We ran r²SCAN on the (001) surface of BaPd2O3 (I4_1/amd) (terminated by half a plane of Pd over BaO3, from the bulk band edges) and found that its ionisation energy is 4.12 eV. When the (10-1) surface of C12H12Br2N2Zn (P-1) (terminated by Br (out of H2Br2) over H (out of CH), H, ZnBr (out of ZnCBr), C (out of C2H), half a plane of C2H2, N, CH (out of C2H), N, C (out of ZnCBr), C (out of CH), CH3, CH, C, C2H, CH2, C, H2Br (out of H2Br2) and C, from the bulk band edges) is calculated with HSE06, the ionisation energy is 8.77 eV. When the (110) surface of La4N2Se3 (C2/c) (ending in Se over La, from the bulk band edges) is calculated with r2SCAN+rVV10, the ionisation energy is 5.06 eV. When the (011) surface of EuCl2 (Pnma) (terminated by Cl over Cl and Eu, from the bulk band edges) is calculated with r2SCAN+rVV10, the ionisation energy is 3.78 eV.